{"compound": "anatase TiO2", "space_group": "I41/amd", "system": "interstitial H atom (H_i)", "method": "HSE", "highest stable defect charge state [e]": 1, "lowest thermodynamically stable charge state [e]": 0.00}
{"compound": "aqueous-phase scission of the silicon–nitrogen bond in Si(OH)3-N(CH3)2 (a molecular model for SiCN) by H3PO4", "system": "microsolvated by 3 extra waters, 1 mol/L etchant, associative route", "method": "PBE0-D3(BJ)/SMD//B3LYP-D4", "remark": "this method missed its lab check; the change with temperature is unreliable; ωB97M-V's Si-N barriers are far below those from measured etch rates", "log₁₀(k_TST/s⁻¹) per bond (80 °C, [etchant] = 1 M)": 8.9, "log₁₀(k_TST/s⁻¹) per bond (160 °C, [etchant] = 1 M)": 9.5}
{"compound": "AlH2(dmap) adsorbed on Al-terminated θ-CuAl2(001)", "system": "dmap: 1-dimethylamino-2-propoxide", "method": "detailed balance with unit sticking on r²SCAN+rVV10//rev-vdW-DF2", "remark": "the same calculation in rev-vdW-DF2 missed its lab check on binding energies", "desorption rate constant at 200 °C, log10(k/s⁻¹)": -7.2, "desorption rate constant at 300 °C, log10(k/s⁻¹)": -2.6, "desorption rate constant at 400 °C, log10(k/s⁻¹)": 0.5}
{"compound": "interstitial O in amorphous In-Ga-Zn oxide (In:Ga:Zn = 2:1:3)", "system": "at a site where it rests at charge 0 as a peroxide ion, with O bonded to Ga at 1.91 Å, In at 2.38 Å, and O bonded to Zn at 2.01 Å, Zn at 2.02 Å, Zn at 2.15 Å, Fermi level at the conduction band minimum, against ½O2", "method": "HISS", "remark": "a learned potential made the glass; not checked against measurements, and a related check on crystals missed; a single hole may be bound too weakly; one site in one model; includes a lasting rearrangement of the glass", "E^f (q = -1) [eV]": 0.43}
{"compound": "2H-AlN", "system": "diffusion of interstitial Mo, path: the lowest for long-range travel within one plane, charge +2", "method": "HSE", "remark": "not checked against measurements", "barrier height for migration [eV]": 2.33, "ΔVm (> 0 if the migration barrier rises under compression) [Å3]": 0.5}
{"compound": "Co", "space_group": "P63/mmc", "system": "free-standing (0001) slab, 0.4 nm thick,, 2-layer slab at 300 K, current in the [11-20] direction", "method": "r²SCAN on rescaled PBEsol geometries", "remark": "not checked against measurements", "Sharvin conductance per width GSh/W at a Fermi-level offset of -0.2 eV [G₀/nm]": 5.85, "Sharvin conductance per width GSh/W at a Fermi-level offset of -0.1 eV [G₀/nm]": 5.79, "Sharvin conductance per width GSh/W at a Fermi-level offset of +0.1 eV [G₀/nm]": 5.31, "Sharvin conductance per width GSh/W at a Fermi-level offset of +0.2 eV [G₀/nm]": 5.43}
{"compound": "otherwise H-passivated Si(111) surface", "system": "reaction Br* + H* → HBr(g) (recombinative desorption) at two neighbouring top atoms (Ge-Br and Ge-H), slab model with a 1.15 nm² lateral cell", "method": "HSE06-D3(BJ)//r²SCAN+rVV10", "remark": "not checked against measurements", "reaction energy to the separated products [eV]": 2.74, "reaction energy to the adsorbed products, before desorption [eV]": 2.41, "desorption energy of the gas-phase product [eV]": 0.33}
{"compound": "wurtzite GaN with Zn on 2.08% of the cation sites and O on 2.08% of the anion sites", "system": "stress-free, one quasi-random Ga47ZnN47O cell, uniform polarization reversal through the layered hexagonal structure", "method": "GGA-PBEsol", "Psp (half the switching charge along c) [μC/cm²]": 132.6}
{"compound": "OH-terminated amorphous SiO2 (4.1 OH nm⁻²)", "system": "etch step (*O)3SiF + Cl2(g) → (*O)2SiClF + *OCl (Cl2 breaking the Si-O back bond), 1.45 nm² slab cell, reaction at the Si with starting bonds of 1.58 Å to F and 1.60, 1.61 and 1.63 Å to O, of which the 1.63 Å one is cleaved", "method": "r²SCAN+rVV10", "remark": "not checked against measurements; one patch of a glass that a learned potential made; one site of one small amorphous model; the reference surface relaxed to a lower form; the surface is metastable, as it has a lower form", "reactant adsorption energy (negative if bound) [eV]": -0.44, "energy of the product state with respect to the non-interacting reactants [eV]": 0.62, "reaction energy from separated reactants to product at the most favorable site found [eV]": 0.09}
{"compound": "gas-phase ion-pair formation e⁻ + Mo(NtBu)2Cl2 → Mo(NtBu)Cl2⁻ + NtBu⁺ (rearranged) + e⁻", "method": "r²SCAN-D4//ωB97X-D3(BJ)", "remark": "not checked against measurements; a ground state's spin is unsure", "thermochemical threshold at 0 K [eV]": 9.01}
{"compound": "In-Ga-Zn oxide (amorphous, 4:1:1 metal atomic ratio)", "system": "In atom (bonded to 5 O; to 6 O without the defect; 2.83 Å from the defect) at an O vacancy (charge 0; the missing O was bonded to 3 In and 1 Ga; nearest metals Ga at 1.5 Å, In at 1.8 Å, In at 2.3 Å, In at 2.8 Å and In at 3.8 Å)", "method": "r²SCAN", "remark": "not checked against measurements; a learned potential made the glass; with the core hole its sign may differ", "ΔEB(In 1s, initial state) with respect to the pristine-film In average [eV]": 0.24, "initial-state chemical shift of the In 1s XPS binding energy from the same atom's defect-free value [eV]": -0.09}
{"compound": "TiAlN2", "space_group": "I41/amd", "system": "H migration by the interstitial mechanism, no tunneling, in the slowest direction, along [001]", "method": "r²SCAN+rVV10 + harmonic transition-state theory on rescaled r²SCAN geometries and vibrations", "remark": "not checked against measurements; most of the impurity would be trapped at vacancies, so a measured diffusivity would be lower", "log₁₀ D (D in m²/s) at 100 °C": -11.6, "log₁₀ D (D in m²/s) at 400 °C": -9.1, "log₁₀ D (D in m²/s) at 800 °C": -8.1, "effective activation energy of diffusivity, −kB d(ln D)/d(1/T), at 400 °C [eV]": 0.40, "common logarithm of the diffusion frequency factor D₀ in m²/s at 400 °C": -6.2}